DFT results

Q: What does r2SCAN+U give for MnMgO$_{3}$ (Pnma, no. 62)?
A: The formation energy is -2.3 eV per atom.

Task: estimate the DFT-r2SCAN result for PdTbAs (P6$_{3}$mc, no. 186).
Answer: formation energy -1.3 eV per atom

Q: What does DFT-r2SCAN give for CaGdTiTaO7 (Imma)?
A: The formation energy is -3.5 eV per atom.

Q: What does DFT-r2SCAN give for MgB$_{2}$C$_{2}$N$_{2}$ (P$\bar{3}$m1, no. 164)?
A: The formation energy is -0.5 eV per atom.

Q: What does DFT-r2SCAN give for Zn$_{2}$MgO$_{3}$ (Cmc2$_{1}$, no. 36)?
A: The formation energy is -2.0 eV per atom.

Q: What does DFT-r2SCAN give for NiLa$_{2}$S (Cmcm, no. 63)?
A: The formation energy is -1.3 eV per atom.

Q: What does DFT-r2SCAN give for Zr$_{3}$Lu$_{2}$O$_{9}$ (P$\bar{1}$, no. 2)?
A: The formation energy is -3.8 eV per atom.

Task: estimate the DFT-r2SCAN result for B$_{7}$O$_{3}$N$_{5}$ (R3m, no. 160).
Answer: formation energy -1.6 eV per atom

Q: What does DFT-HSE06 give for Ta$_{2}$MgS$_{4}$ (Pnnm, no. 58)?
A: The formation energy is -1.4 eV per atom.

Q: What does revTPSS give for ScZr4Pd5Pt10 (P4/m)?
A: The formation energy is -1.0 eV per atom.

Q: What does DFT-HSE06 give for Mg$_{2}$Ca$_{9}$Si$_{2}$Te$_{7}$ (I4/mmm, no. 139)?
A: The formation energy is -1.4 eV per atom.

Q: What does r2SCAN+rVV10 give for Sr2BiI (Fd-3m)?
A: The formation energy is -1.5 eV per atom.

Task: estimate the DFT-r2SCAN result for K3AgWMo3O12 (R-3m).
Answer: formation energy -2.1 eV per atom

Q: What does DFT-r2SCAN give for NiLaC$_{2}$ (Amm2, no. 38)?
A: The formation energy is -0.3 eV per atom.

Q: What does r2SCAN+rVV10 give for Ga$_{2}$BeGeP$_{4}$ (I$\bar{4}$2m, no. 121)?
A: The formation energy is -0.4 eV per atom.

Q: What does r2SCAN+rVV10 give for rock-salt MgS (Fm-3m)?
A: The formation energy is -1.7 eV per atom.
In the lab, MgS (Fm-3m) shows a formation enthalpy of -348 kJ/mol (niningerite, 298.15 K).